W3Mo4C5 [P-6m2]
functional: r2SCAN
crystallographic density D_x: 12.04 g/cm³
signed distance to the hull of all other phases (positive above): 108 meV per atom
crystal binding energy relative to isolated atoms: 7.09 eV per atom
total DOS at the Fermi energy: 0.35 per eV per atom

K3IrO5 [C2/m]
functional: r2SCAN
atomic volume: 17.1 Å3/atom

stannite Cu2HgSnS4
functional: r²SCAN+rVV10
elongation of the crystal's equilibrium form: 1
flatness of the equilibrium crystal shape: 1.16
largest {hkl} Wulff area fraction: 29 %
weighted surface energy γ̄ (Wulff shape): 0.57 J/m^2
energy of formation for a particle 5 nanometres in size: -0.293 eV per atom
sphericity of the Wulff shape: 0.95

OsBeSi [Pnma]
functional: r2SCAN
E_f: -0.30 eV per atom

Cs2Cd2AsBr3 [P-4m2]
functional: r²SCAN+rVV10
bulk modulus B: 24 GPa

delta-molybdenum mononitride [P6_3mc]
functional: r2SCAN
E_f: -0.51 eV per atom
experimental value: MoN (phase not stated): formation enthalpy = -70 kJ/mol, or -0.363 eV/atom

Nd16C2O23 [P1]
functional: HSE06
remark: 4f levels left out
theoretical smallest direct gap: 4.52 eV

manganese aluminum (MnAl) [C2/m], elements: metals
functional: r2SCAN
formation energy E_f of the most favorable swap defect between two different elements: 0.42 eV

Ni3Al2(110) [I4/mmm]
functional: r2SCAN
r2SCAN energy change on adsorption of H2O without dissociation: -0.56 eV

PtSbTe [P2_13]
functional: r2SCAN
magnetic moment per atom: 0.00 μB/atom

Cs3Al12O5N9 [P-42m]
functional: r²SCAN+rVV10
atomic volume: 17.7 Å3/atom

ErMgNi [P-62m], no spin
functional: r2SCAN
atomic volume: 19.3 Å3/atom

Ti7MoN8 [Amm2]
functional: r2SCAN
crystallographic density D_x: 5.90 g/cm³
signed distance to the hull of all other phases (positive above): 27 meV per atom
crystal binding energy relative to isolated atoms: 6.54 eV per atom
total DOS at the Fermi energy: 0.32 per eV per atom

Ba24YTh6PaS56 [Amm2]
functional: r²SCAN+rVV10
crystallographic density D_x: 4.59 g/cm³
signed distance to the hull of all other phases (positive above): 4 meV per atom
crystal binding energy relative to isolated atoms: 5.13 eV per atom

LiZnScO3 [Pnma]
functional: r²SCAN+rVV10
crystallographic density D_x: 4.71 g/cm³
signed distance to the hull of all other phases (positive above): 56 meV per atom
crystal binding energy relative to isolated atoms: 5.36 eV per atom

Fe5Co3 [Im-3m]
functional: r2SCAN
E_f: -0.18 eV per atom